Computed values

Task: estimate the r2SCAN+rVV10 result for CS$_{14}$ in R$\bar{3}$m.
Answer: average net Bader charge per C atom -1.28 e and average net Bader charge per S atom 0.09 e

Task: estimate the r2SCAN meta-GGA result for AcNaO$_6$Os in P312.
Answer: average net Bader charge per Na atom 0.88 e, average net Bader charge per Ac atom 2.42 e, average net Bader charge per Os atom 3.02 e and average net Bader charge per O atom -1.05 e

Task: estimate the r2SCAN meta-GGA result for PPdPr in P6$_3$/mmc.
Answer: average net Bader charge per Pr atom 1.70 e, average net Bader charge per Pd atom -0.64 e and average net Bader charge per P atom -1.06 e

Q: What does r2SCAN+rVV10 give for CsCuIn2Br8 in R-3?
A: The average net Bader charge per Cs atom is 0.87 e, the average net Bader charge per Cu atom is 0.63 e, the average net Bader charge per In atom is 1.42 e and the average net Bader charge per Br atom is -0.54 e.

Q: What does r2SCAN meta-GGA give for Ag$_6$As$_2$O$_{13}$V$_2$ in C2/c?
A: The average net Bader charge per Ag atom is 0.72 e, the average net Bader charge per V atom is 2.27 e, the average net Bader charge per As atom is 2.79 e and the average net Bader charge per O atom is -1.11 e.

Q: What does r2SCAN meta-GGA give for GaNb$_5$Ru$_6$ in C2/m?
A: The average net Bader charge per Nb atom is 1.17 e, the average net Bader charge per Ru atom is -1.03 e and the average net Bader charge per Ga atom is 0.31 e.

Q: What does r2SCAN meta-GGA give for OSc in R$\bar{3}$m?
A: The average net Bader charge per Sc atom is 1.45 e and the average net Bader charge per O atom is -1.45 e.

Q: What does r2SCAN meta-GGA give for Mg2Co5SnB2 in P4/mbm?
A: The average net Bader charge per Mg atom is 1.62 e, the average net Bader charge per Co atom is -0.45 e, the average net Bader charge per Sn atom is 0.02 e and the average net Bader charge per B atom is -0.52 e.